DFT results

BaCdO2 (Pnma), (001) surface, 6.0 Å film / r²SCAN / ionization potential: 5.38 eV
Ti2CrRh (P4/mmm), (110) surface, 6.4 Å film / r²SCAN / work function: 4.34 eV
PdGa3 (Cmcm), (100) surface, 8.5 Å film / optB88-vdW (remark: doubtful: it includes the strain energy of another functional's geometry) / surface energy: 0.93 J/m²
AuPS2 (Pm), nanosheet, number of layers: 3 / MS-PBEl (remark: doubtful) / ionization potential: 4.42 eV